Computed values

amorphous Si3N4 with 4.3 NH2 and 4.3 NH per nm², etch step (*N)2SiF2 + HCl(g) → (*N)SiClF2 + *NH (HCl breaking the Si-N back bond; once the site has reacted with 1 HF), at the Si that starts bonded to F at 1.59, F at 1.61, N at 1.73 and N at 1.75 Å, whose 1.73 Å bond breaks, 1.16 nm² cell by r²SCAN+rVV10 (remark: not checked against measurements; a proton is already shared or passed in the adsorbed state; one patch of a glass that a learned potential made; one site of one small amorphous model; the surface is metastable, as it has a lower form) -> energy change on adsorption of the intact reactant (negative if bound) -0.94 eV
quartz (SiO2) (space group P3221), Zr-P pair (ZrSi–PSi), defect charge 0, electron spin 1/2, point symmetry ~C1 by HSE06 (remark: this charge is never the stable one) -> N↑ − N↓ summed over all O atoms 0.42 electrons, N↑ − N↓ summed over all P atoms 0.55 electrons, N↑ − N↓ summed over all Si atoms 0.03 electrons, N↑ − N↓ summed over all Zr atoms 0.00 electrons
CH3OH* dissociation to CH3O* + H* on CO/Ir(111) with 7.8 CO species/nm², periodic surface cell of 1.03 square nanometres by RPBE//rev-vdW-DF2 (remark: the layer rearranges into a higher form than its reference, and a lower one may exist; the reactant is unbound in this method, so this means little) -> activation energy (Ea) relative to the adsorbed reactant state 0.89 eV
monoclinic HfO2 (space group P21/c), S on O's site next to W on Hf's site, in its lowest form at each charge by r2SCAN (remark: the supercell may bias an open shell's anisotropy; not checked against measurements) -> strain derivative of the defect formation energy, dE_f/dε, for biaxial tension in the (001) plane, q = +1, EF at the VBM -99 meV/%, dE^f/dε under [100] uniaxial tension, charge state +1, EF = EV 8 meV/%
HfZrO4 (space group Pc), substitutional Ag on the Hf site (AgHf), M_tot = 0 μ_B at q = -1, M_tot = 1 μ_B at q = -2 by DD-r²SCAN + one-dimensional multiphonon theory with HSE06 coupling (remark: the host also self-traps holes; other routes probably dominate; depends on where the coupling is taken; such values missed their lab check badly, and real capture can be far faster) -> σp (direct multiphonon, 300 K, q = -2) 3.3e-18 cm²
zinc-blende BP (space group F-43m), Cu on B's site, charge -2 by r2SCAN -> interatomic separation r(Cu-P) for the 4 P atoms closest to Cu 2.11 Å, longitudinal force constant ΦL(Cu–P) for the 4 P atoms nearest to Cu 10.6 eV/Å²
HF attack on the Si-O bond of Si(OH)2-O in the Si(OH)2O(SiH2O)3 ring, a cluster model of SiO2, in water, explicit solvation by 3 further H2O, 1 mol dm⁻³ etchant, associative mechanism as an alternative to the lowest route found by ωB97M-V/C-PCM//B3LYP-D4 (remark: this method missed its lab check) -> ΔG‡(25 °C, largest rise from reactants or any earlier minimum) 63.7 kJ mol⁻¹
adsorbed RuCl2(CO)3 on Ru(0001) with preadsorbed O at 10.1 atoms/nm², periodic surface cell of 1.59 square nanometres by optB88-vdW//rev-vdW-DF2 (remark: the same calculation in rev-vdW-DF2 missed its lab check on clean surfaces; an adsorbed state may be short-lived; it may split as it lands; the clean surface's cell may differ in width; it binds differently on the clean surface) -> change in E_ads with respect to the pristine surface (positive = less strongly bound) 2.07 eV
Al(C2H5)3 adsorbed on the Al/Ru termination of RuAl(110) by rev-vdW-DF2 -> minimum bond length from adsorbed-species aluminum to surface ruthenium 2.51 Å, d_min(Al_ads-Al_surf) 2.69 Å, minimum bond length from adsorbed-species carbon to surface ruthenium 2.33 Å, r_max(Al–C), adsorbate-internal bonds 2.23 Å, Al-H bond length of the adsorbed species 1.97 Å, length of the longest C-C bond within the adsorbed species 1.53 Å
Mo thermal ALD on Mo(110) with MoF5 as the precursor and CH3OH as the co-reactant, doses: 10 Pa for 2 s then 100 Pa for 10 s, with 5 s purges by a mean-field microkinetic model on optB88-vdW//rev-vdW-DF2 (worse than guessing on published processes) (remark: this model missed its lab check; saturation is unsure, as dense layers rebuild the surface; no growth of Mo, with solid C favoured; that may be false, as this functional puts deposition too far uphill; not yet steady) -> net Mo deposition per ALD cycle at 400 °C 0.043 atoms/nm²
all-amorphous ZrO2-on-SiO2 stack, Zr atom (bonded to 7 O at 1.97 to 2.55 Å; 2.8 Å from the defect's centre; 2.9 Å into the amorphous ZrO2 from the interface) at interstitial H (charge +1; 4.6 Å into the amorphous ZrO2 from the interface) in a stack by PBEsol ΔSCF on HSE06 geometries (remark: atoms' shifts narrowly missed their lab check; one small model of the interface) -> change in the same atom's Zr 3d binding energy on introducing the defect 0.38 eV, Zr 3d core-level shift in the initial-state approximation, with respect to the same atom in the absence of the defect 0.36 eV, contribution of final-state screening to the zirconium 3d XPS shift compared with the same atom without the defect 0.02 eV
otherwise H-covered Si(110), band of the Ge-H stretch of GeH bonded to Ge and two Si (one mode per cell) at the reacting site after the step PH3(g) → PH2* + H* (at two bonded surface atoms (bare Ge and bare Ge)), 1.3 nm² cell by r²SCAN+rVV10 (remark: the product may have lower forms) -> harmonic frequency 2062 1/cm, anharmonicity-corrected wavenumber (Morse model) 1982 1/cm, ω_harm (D in place of H) 1468 1/cm
AlN(0001) with 75% F coverage relative to the top-layer Al sites, surface Al atom (bonded to 3 N, and to Cl of the adsorbate; 1.7 Å below the adsorbate-free surface's top heavy atom; one of 2 alike) beside intact adsorbed ZrCl4, adsorption density 1.00 nm⁻² by r²SCAN ΔSCF on r²SCAN+rVV10 geometries (remark: its lab check passed, but had no case like this; the slab has an unscreened polarization field; a bond of the surface opens) -> core-hole screening contribution to the Al 2p3/2 BE shift relative to the substrate signal 0.07 eV
germanium (100) surface (2×1) whose dimers each carry one hydrogen atom and one OH group, with all the groups on the same side of the row, W atom (in F5W; bonded to 5 F, and to O of the surface) of the adsorbed product of the step O-H* + WF6 → O-WF5* + HF, adsorption density 0.78 nm⁻² by r²SCAN on r²SCAN+rVV10 geometries (remark: the product may have lower forms) -> Q_Bader of W (ground state) 3.32 e
hydroxylated α-Al2O3(0001) (15.3 bridging OH/nm²), ordered monolayer of the aminosilane C15H33NSi (O-H* + R-SiMe2(NMe2) → O-SiMe2R* + HNMe2, R = undec-10-enyl), 2.04 molecules/nm², 2 per cell by r²SCAN+rVV10 on rev-vdW-DF2 geometries (remark: not checked against measurements) -> average reaction energy per adsorbate (uncoated surface and gas as reference, negative = favourable) -1.05 eV
amorphous In-Zn oxide (In:Zn = 1:2), O atom (of a hydroxyl; neighbours In at 2.18 Å (which has 6 O), In at 2.19 Å (6 O); H at 0.967 Å; 0.97 Å from the defect) at an O vacancy holding two H (charge +2; as one H on metal and a hydroxyl; the missing O was bonded to 2 In and 2 Zn; nearest metals Zn at 1.9 Å, In at 2.4 Å, Zn at 2.7 Å, In at 2.7 Å and Zn at 3.1 Å) by LAK ΔSCF on r²SCAN geometries (remark: a learned potential made the glass; without the cell's charged background, about 0.2 eV higher per unit of positive charge) -> oxygen 1s core-level binding energy minus its mean value in the film without defects 1.71 eV
bixbyite In2O3, substitutional Si on the O site (SiO), defect charge +4, off-center Si resembling an interstitial next to a vacancy, scattering by free carriers excluded, 1e20 defects per cm³ by r²SCAN + T-matrix and Boltzmann transport (remark: this method missed its lab check on dopants that give free carriers) -> ⟨τph-def⁻¹⟩ at 0.5 THz (mass difference only) 0.00017 ns⁻¹, ⟨τph-def⁻¹⟩ at 1 THz (mass difference only) 0.0026 ns⁻¹, ⟨τph-def⁻¹⟩ at 1.5 THz (mass difference only) 0.013 ns⁻¹, ⟨τph-def⁻¹⟩ at 2 THz (mass difference only) 0.042 ns⁻¹, ⟨τph-def⁻¹⟩ at 3 THz (mass difference only) 0.15 ns⁻¹, ⟨τph-def⁻¹⟩ at 4 THz (mass difference only) 0.20 ns⁻¹
HfSiO4 (space group I41/amd), Cu on Hf's site, charge +1, spin 2, about C1 symmetry, nucleus: O with 1 Si at 1.71 Å and 1 Hf at 2.39 Å, 2.45 Å from the atom with the most spin by HSE06 (remark: a lower, rearranged state exists) -> a_iso(¹⁷O) -13.5 MHz, A_dip(¹⁷O) (A∥ = A_iso + 2A_dip) -32.0 MHz, CQ(¹⁷O) -14.0 MHz, nuclear quadrupole coupling asymmetry η 0.38, atomic spin population (Voronoi partitioning) 0.871 electrons, atomic s spin population ρs (PAW sphere) 0.013 electrons
TaC (space group Fm-3m), free-standing 1.04 nm diameter [110] nanowire, 24 atoms per repeat, as Ta12C12, 300 K, current along the wire by PBEsol + non-self-consistent spin-orbit coupling on rescaled r²SCAN geometries (remark: not checked against measurements) -> conductance in the ballistic limit 6.23 G₀, area-normalized ballistic conductance 0.576 ×10¹⁵ S/m², per-area ballistic conductance ratio (G/A)/(G/A)_bulk 0.534, ratio of electrical conductivity to that of the bulk for a common constant relaxation time 0.199
bare C54-TiSi2(001), N atom (bonded to C and Ta) of intact adsorbed Ta(NtBu)(NEt2)3, coverage 0.64 per nm² by r²SCAN+rVV10 (remark: the thin slab distorts; the surface is metastable, as it has a lower form; partly dissociated, with a bond stretched by over 18%; at best metastable, as a reacted form is lower; a bond of the surface opens) -> N–C bond length 1.44 Å, N–Ta bond length 1.79 Å, vertical position with respect to the top non-H surface atom prior to adsorption 3.2 Å
TiN(100) with 3 Cl substituted for each N at 2.8 per nm², from the bare surface, recoil ejection of TiCl4 from the surface, outward kick normal to the surface on all of TiCl4 including shared ligands, 1 Ti-N and 4 Cl-Ti bonds to the surface, Ti 0.48 Å below the highest atom, A = 0.71 nm², T = 0 K by r²SCAN molecular dynamics (remark: not checked against measurements) -> estimated final outward KE of escaped TiCl4 following a recoil of 8.415 eV 0.36 eV, estimated final outward KE of escaped TiCl4 following a recoil of 10.71 eV 3.25 eV
hexagonal La2O3, vacancy-F pair (VO–FO), charge -3, spin 1, on the O site with 6 La at a mean 2.73 Å and the O site with 4 La at a mean 2.39 Å, about C1 symmetry, nucleus: La with 5 O at 2.36 to 3.12 Å and 1 F at 2.94 Å, 3.84 Å from the atom with the most spin by PBEsol on HSE06 geometries (remark: the ground state is unsure) -> atomic spin population (Voronoi partitioning) 0.221 electrons
MgAl2O4 spinel, interstitial Mn (Mn_{i}) by DD-RSH-CAM (remark: a lower state may be missing; less sure for a partly filled d or f shell; the host's gap may be too wide; this method missed its lab check) -> trap level Et − Ev (+1/−1) 8.59 eV, trap depth Ec − Et (+1/−1) 0.65 eV
4H-SiC, interstitial B (B_{i}), 4H host, defect charge +3 by HSE06 (partly with r²SCAN force constants) + T-matrix (remark: not checked against measurements; the defect's scattering is probably a little low; a charged defect's resonance can depend on the cell's size; from a small supercell, whose images affect the defect strongly) -> frequency of the lowest phonon-scattering resonance, sharp or broad, determined from scattering phase shifts 11 THz
aqueous acid attack by H3O⁺ on cluster-modeled SiO2 (Si(OH)2F-OSi(OH)3) with hydrolytic Si-O bond rupture, with 2 extra explicit water molecules and 1 M etchant, via an associative route by r²SCAN-D4/SMD//B3LYP-D4 (remark: this method missed its lab check; probably too high, as the hydronium must stay beside the bond) -> ΔG‡(25 °C, largest rise from reactants or any earlier minimum) 77.5 kJ mol⁻¹, log10(k_Eyring/s⁻¹) per bond at 25 °C with 1 mol/L etchant -0.8
amorphous In-Ga oxide (In:Ga = 1:2), O atom (bonded to 1 In and 2 Ga; 3.50 Å from the defect) at an O vacancy (charge +2; the missing O was bonded to 3 Ga; nearest metals Ga at 2.1 Å, Ga at 2.4 Å, Ga at 2.5 Å, In at 3.2 Å and Ga at 3.3 Å) by LAK on r²SCAN geometries (remark: such values missed their lab check; a learned potential made the glass) -> ¹⁷O QCC (C_Q) 6.13 MHz